## K3In2Sb3 (No. 63)
r2SCAN+rVV10 results
average partial charge on potassium by Bader partitioning: 0.76 e
average partial charge on indium by Bader partitioning: 0.33 e
average partial charge on antimony by Bader partitioning: -0.98 e